DFT results

When Li5IrO4 [C2/m] is calculated with DFT-HSE06, the maximum local spin moment is 1.451 μB.
We ran PET-OMat-S (machine-learned potential) on Ag2AlGaS2Te2 [C2, No. 5] and found that its arithmetic mean of the Voigt and Reuss shear moduli is 15.15 GPa, its E_VRH is 40.77 GPa, its highest Γ-point phonon frequency of the simulation cell is 397.3 1/cm, its mixing energy relative to AgGaSTe and AgAlSTe in the I212121 structure is 0.495 meV per atom, its Poisson's ratio from the Hill-averaged bulk and shear moduli is 0.345 and its longitudinal acoustic velocity (polycrystalline average) is 3.595 km s⁻¹.
We ran r2SCAN+D3(BJ) on the (010) surface plane of Li3OsO4 [C2/m, No. 12] (5.8 Å thick) (remark: not the ground state) and found that its electron affinity (EA) is 4.17 eV.
We ran DFT-PBEsol on the (11-20) surface plane of Al2PAs [P-6m2, No. 187] (10.9 Å thick) (remark: doubtful) and found that its density of states within about 0.2 eV of the Fermi energy is 0.279 states/eV per atom.
When an Y(Sr) center in Sr2CaAl9 [R-3m, No. 166] (1 of 8 replaced) is calculated with DFT-r2SCAN, the density of states within about 0.4 eV of the Fermi energy is 0.386 states/eV per atom.
We ran MACE-MPA-0 (machine-learned potential) on a neutral V(Cs) center in CsTe2O6 [Fd-3m, No. 227] (36-atom supercell, elemental reference states) and found that its energy of formation is 3.92 eV.
When Ta3W3S6SbTe5 [P31m, No. 157] (dopants close together) is calculated with rVV10, the density of states within about 0.4 eV of the Fermi energy is 0.485 states/eV per atom.
We ran DFT-r2SCAN on a Ni(Pt) center (next to 1 Al, 2 Ge, 4 Pt and 4 Sc) in Sc2Pt4AlGe [Amm2, No. 38] (1 of 12 replaced) and found that its density of states within about 0.4 eV of the Fermi energy is 0.310 states/eV per atom.
When the (110) surface plane of Ti5Nb [Amm2, No. 38] (7.8 Å thick) is calculated with DFT-HSE06, the density of states within about 0.2 eV of the Fermi energy is 0.688 states/eV per atom.
We ran BLYP on a neutral V(Ta) center in Hf2TaGe2 [P4/mbm, No. 127] (simulation box of 30 atoms) and found that its density of states within about 0.4 eV of the Fermi energy is 0.487 states/eV per atom.
When a Ge(Cu) center (site 1 of 2) in γ′-Cu3Al (1 of 24 replaced) is calculated with DFT-r2SCAN, the substitutional energy is 0.63 eV.
When Sr2MgGa3Sn4 [P-4m2, No. 115] is calculated with r2SCAN+SOC, the density of states within about 0.4 eV of the Fermi energy is 0.324 states/eV per atom.
We ran PET-OMAD-S (machine-learned potential) on RhAg7 [Fm-3m, No. 225] and found that its arithmetic mean of the Voigt and Reuss shear moduli is 44.34 GPa, its E_VRH is 119.3 GPa, its C11 is 161.3 GPa, its C12 is 112.9 GPa, its C44 is 66.45 GPa and its Poisson's ratio from the Hill-averaged bulk and shear moduli is 0.346.
We ran TASK on NaCuZnSnS4 [I-4, No. 82] and found that its electron band mass is 0.29 m_0.
When Hf3TiW4As8 [Cm] is calculated with DFT-r2SCAN, the formation energy is -0.52 eV atom⁻¹.
We ran DFT-HSE06 on the (010) surface plane of VCoNi2Si5 [Imm2, No. 44] (7.6 Å thick) and found that its calculated E_gap is 0.00 eV.
We ran vdW-DF2 on a neutral Ge(Ru) center in RuCo3Ge3Si [R3, No. 146] (32-atom supercell, elemental reference states) (remark: doubtful: it includes the strain energy of another functional's geometry) and found that its energy of formation is 3.69 eV.
We ran DFT (LDA) on Hf3Pt2NiAl3 [P-62m, No. 189] and found that its density of states within about 0.2 eV of the Fermi energy is 0.297 states/eV per atom.
We ran DFT-PBEsol on the (100) surface of GdCoSi3 [I4mm] (8.1 Å film) and found that its density of states within about 0.2 eV of the Fermi energy is 0.508 states/eV per atom, its spin polarization around the Fermi energy is -1.37 % and its maximum local spin moment is 6.940 μB.
When WReSSe3 [Pmn2_1, No. 31] is calculated with TM, the density of states within about 0.4 eV of the Fermi energy is 0.463 states/eV per atom.
We ran DFT-HSE06 on a Ni(Ru) center in Mg3Ru2Ga3 [P-62m, No. 189] (1 of 6 replaced) and found that its density of states within about 0.4 eV of the Fermi energy is 0.358 states/eV per atom.
When In substituting for Pt in K3PtH5 [P4/mbm] (1 in 4) is calculated with optPBE-vdW, the cell spin magnetic moment is 0.987 μB and the maximum local spin moment is 0.023 μB.
We ran DFT-r2SCAN on a neutral H(i) center in La2Ir3RhGe4 [P-4m2, No. 115] (30-atom supercell, elemental reference states) and found that its energy of formation is 0.44 eV.
We ran DFT-PBEsol on the (110) surface of Sc3RhGa2 [P4/mmm] (4.6 Å film) and found that its calculated E_gap is 0.00 eV.